Computed values

Calculations on Zn2SnO4 (P4122) with Ge on 12.5% of the Zn sites (3.1×10²¹ cm⁻³) (periodic array of neutral dopants, site beside 4 O, at the undoped r2SCAN lattice, site symmetry 2, no spin-orbit coupling) with TASK on r²SCAN geometries (remark: not checked against measurements; another form is close in energy, and other methods may prefer it) yield a mean energy of the Ge p level in the conduction band relative to the VBM of 7.19 eV, a bottom of the Ge p level in the conduction band (above the valence band edge) of 6.71 eV, a germanium p band top in the conduction band above the valence band edge of 7.79 eV, a filling of the Ge p level in the conduction band of 0.0 % and a share on Ge of the Ge p level in the conduction band of 30 %.